Calculated properties

Compound & Space group & Method & Result \\
\hline
trigonal Ga$_{3}$Fe$_{2}$ & P$\bar{3}$m1 & DFT (PBEsol) & formation energy from the elements -0.2 eV/atom \\
montroydite (HgO) & Pnma & rev-vdW-DF2 & CBM effective mass 1.10 m₀ \\